DFT results

Calculations on cleavage fracture on a (0001) plane decorated with Zn_Co substitutional defects in Co in P63/mmc, No. 194 (4.78 Zn per nm² or 1 per 4 primitive cells of the plane, neutral cell, cut between atomic planes 1.98 Å apart) with GGA-PBEsol (remark: this method missed its lab check) yield a change in relaxed cleavage energy per zinc atom (energy of segregation from the crystal to the cleaved surface, negative means embrittlement) of -0.81 eV and a relative change in relaxed W_sep vs. the pure crystal of -12.2 %.